DFT results

rhombohedral Al$_2$In$_3$AsSb$_4$ (R3m), under biaxial strain of +2% in the (10$\bar{1}$0) plane; SevenNet-0 (machine-learned potential) (remark: without LO-TO splitting); top optical phonon 291 cm-1
tetragonal Al$_7$Sr$_2$Mg (P$\bar{4}$m2); PBEsol (remark: without LO-TO splitting); top optical phonon 370 cm-1